short-circuited Ir(110)/ZrO$_2$(001)/Ir(110) capacitor with a polar Pca2_1 film, 8 cation planes thick, fcc Ir strained to fit the film, abrupt single-domain model, polarization counted from cubic fluorite, polarized from bottom to top, with one O moved from the film's outermost layer into the electrode at the bottom interface, one per 80 Å², neutral cell by RPBE on r2SCAN+rVV10 geometries (remark: the same calculation in r2SCAN+rVV10 missed its lab check) => energy cost of moving the O atom from the film into the electrode 4.30 eV
short-circuited ZrB$_2$(0001)/Hf$_{0.5}$Zr$_{0.5}$O$_2$(001)/ZrB$_2$(0001) capacitor with a polar Pca2_1 film and Zr-terminated electrodes, 8 cation planes thick, ordered alloy, AlB2-type ZrB2 strained to fit the film, abrupt single-domain model, polarization counted from cubic fluorite, polarized from bottom to top, with one O moved from the film's outermost layer into the electrode at the bottom interface, one per 79 Å², neutral cell by LDA on r2SCAN+rVV10 geometries (remark: the same calculation in r2SCAN+rVV10 missed its lab check; the film became distorted at an interface) => energy cost of moving the O atom from the film into the electrode 7.51 eV